hexagonal Br2MoP2W (space group P-6m2) by PBE+D3(BJ) → average volume per atom 17.6 A^3/atom
Hf4MoN5 (space group R-3m) by MACE-MPA-0 (machine-learned potential) (remark: without LO-TO splitting) → top zone-centre optical mode 470 cm⁻¹
tetragonal GeSb2Se4 (space group I-4m2) by PET-MAD-S 1.6 (machine-learned potential) (remark: without LO-TO splitting) → top zone-centre optical mode 138 cm⁻¹
rhombohedral B4Fe3LaO12 (space group R32) by rSCAN (remark: not the ground state; doubtful) → average electron effective mass 7.80 m₀
cubic trisodium bismuthide (space group Fm-3m) by r2SCAN meta-GGA → average volume per atom 27.5 A^3/atom
trigonal carborundum (space group P3m1), uniaxially strained by +1% along [0001] by EDIP (force field) → total energy per atom referenced to zero strain 1.303 meV atom⁻¹, uniaxial tensile stress (negative in compression) 4.047 GPa
cubic boron monoarsenide (space group F-43m), +2.25% shear, axes [110] and [001] by CHGNet 0.3.0 (machine-learned potential) → total energy per atom referenced to zero strain 0.855 meV atom⁻¹, shear component of the stress tensor 0.948 GPa
rhombohedral gadolinium orthogallate (space group R-3c) by DFT (PBE) → magnetization M 1.40 μ_B/atom
Nb5N6 (space group P63/mcm), +3% biaxial strain in the (11-20) plane by PET-OMat-S (machine-learned potential) → total energy per atom referenced to zero strain 30.71 meV atom⁻¹, mean in-plane stress (negative in compression) 13.87 GPa
Li4NiHg2Sn (space group R3m) by PET-OMat-S (machine-learned potential) → isotropic shear modulus μ (Hill approximation) 19.51 GPa, isotropic Young's modulus in the Voigt–Reuss–Hill (VRH) scheme 51.53 GPa, C11 90.41 GPa, C12 35.68 GPa, C13 25.05 GPa, C33 80.62 GPa
orthorhombic InN6Sc5 (space group Cmmm), (001) biaxial strain, ε = -1% by DFT (PBEsol) → total energy per atom referenced to zero strain 3.364 meV atom⁻¹, mean in-plane stress (negative in compression) -4.623 GPa
hexagonal AgLa3S7Sn (space group P63) by HSE06@PBE → computed bandgap 3.27 eV
orthorhombic platinum monosilicide (space group Pnma), (001) biaxial strain, ε = -1.2% by DFT (PBE) → total energy per atom referenced to zero strain 3.858 meV atom⁻¹, mean in-plane stress (negative in compression) -3.327 GPa
rhombohedral CoFe (space group R-3m) by DFT (PBE) → enthalpy of formation 0.06 eV atom⁻¹
WMo3N2 (space group P-4m2), P-4m2 order with 50% unlike pairs by DFT (PBE) → DOS within ~0.4 eV of E_F 0.628 states/eV per atom
WMoO6 (space group Pmc21), +1.5% biaxial strain in the (001) plane by rev-vdW-DF2 → unit-cell parameter a 3.796 Å, lattice parameter b 3.900 Å, length of lattice vector c 13.87 Å, ρ_calc 6.080 g/cm^3, mean nearest-neighbour distance 1.791 Å, shortest O–X distance (X in the first shell) 1.679 Å